DFT results

Task: estimate the PBEsol ΔSCF on r2SCAN+rVV10 geometries result for a Si atom (in ClSi; bonded to Cl, and to 3 Co of the surface) of reacted Si2Cl6 (split into Cl3Si2 (on Co) and 3 × Cl (on Co)) on adsorbate-free Co(0001) (θ = 1.19 nm⁻²) (remark: not checked against measurements; other products may be lower).
Answer: Si 2p3/2 core-level shift relative to Si bonded to 3 Cl and one Si in gas-phase Si2Cl6 after adding the work function of the adsorbate-free surface -3.87 eV

Q: What does PBEsol ΔSCF on HSE06 geometries give for a Ge atom (bonded to 3 Si at 2.43 to 2.65 Å and 1 Ge at 2.46 Å; 2.0 Å from the defect's centre; 5.8 Å into the Si0.75Ge0.25 from the interface) at a Si vacancy (charge -1; spin moment 1 μB; 4.8 Å into the Si0.75Ge0.25 from the interface) in a stack of SiO2 on Si0.75Ge0.25(001) pseudomorphic to Si (remark: atoms' shifts narrowly missed their lab check; one small model of the interface; the alloy is an ordered stand-in; the mean of any spin-split line; not converged with the cell's size)?
A: The Ge 2p BE shift (reference: mean line position inside defect-free Si0.75Ge0.25) is -0.39 eV.

Q: What does r2SCAN ΔSCF give for an O atom (neighbours Zn at 1.88 Å (which has 4 O), Zn at 1.90 Å (4 O), Zn at 1.95 Å (4 O); 2.34 Å from the defect) at interstitial H (charge -1; as H on metal; nearest metals Ga at 1.6 Å, Zn at 2.0 Å, In at 2.7 Å, Zn at 3.0 Å and Zn at 3.3 Å) in amorphous mixed oxide of indium, gallium and zinc in the atomic proportions 4:2:3 (remark: not checked against measurements; a learned potential made the glass; usually not the lowest form at this charge; without the cell's charged background, about 0.2 eV higher per unit of positive charge)?
A: The oxygen 1s core-level binding energy minus its mean value in the film without defects is -0.16 eV.

Task: estimate the HSE06 result for the N_O defect in melt-quenched amorphous InGaZnO4 (quench rate: 270 K/ps) (E_F = E_CBM, chemical potentials from ½N2 and ½O2, O site with bonds of 1.84 Å to Ga, 1.98 and 2.15 Å to Zn and 2.20 Å to In before substitution) (remark: a learned potential made the glass; not checked against measurements, and a related check on crystals missed; one site in one model).
Answer: formation energy in charge state +1 6.00 eV and formation energy in charge state -1 3.69 eV